Computed values

With r²SCAN, we obtain for a (001)-oriented rock salt yttrium monoantimonide surface (thickness t = 15.3 Å) a work function of 4.07 eV.
With HSE06, we obtain for a (100)-oriented Au3Pd4Sc surface (I4/mmm) (thickness t = 8.2 Å) a work function of 4.68 eV.